Computed values

formula  symmetry  case  method  result
Al1 Ca1 O6 Sm1 Ti1  Pc, no. 7  -  r2SCAN  bulk modulus K 201 GPa
O6 Sn2 Ti1(110) surface  P42/mnm, no. 136  -  r2SCAN  specific surface energy 1.04 J/m2
Bi7 Ca1 Te24 Y8(0001) surface  R3m, no. 160  -  RPBE  ΔE_CO* (RPBE) -0.01 eV
Al2 Cu3 Hf4 Ir2 Sn3 Ta1  C2, no. 5  -  HSE06  calculated lowest direct bandgap 0.72 eV; calculated E_g (with SOC) 0.52 eV
Al3 N1 O3(01-12) surface  R-3m, no. 166  -  r2SCAN  specific surface energy 1.90 J/m2
Li7Cu(SO4)4·4H2O  P1  -  r2SCAN  total magnetic moment per atom 0.00 Bohr magnetons per atom
AgZnInTe3  Cm  -  HSE06 with spin-orbit coupling where it matters, at 300 K  valence-band DOS effective mass m_d* from HSE06 0.38 m_0
BaAuH  P4/nmm  -  r2SCAN  total magnetic moment per atom 0.00 Bohr magnetons per atom
Au1 La2 Rb3 S4  P2/m, no. 10  -  r2SCAN  V/N 32.5 A^3/atom
calcium iridate (CaIrO3)  P21/c, no. 14  no spin  r2SCAN  E_f -1.84 eV per atom
Mg2 Mn1 Ni1 O4  P4/mmm, no. 123  -  r2SCAN+U  total magnetic moment per atom 0.00 Bohr magnetons per atom
Dy1 Na1 O2  R-3m, no. 166  -  r2SCAN  hole effective mass in the heaviest direction 4.11 m_0; vertical energy spacing from the valence band edge to the next band below 0.00 eV; minimum energy spacing between the highest and second-highest valence bands near the band edge 0.00 eV; abs(E_v↑ − E_v↓) 0.00 eV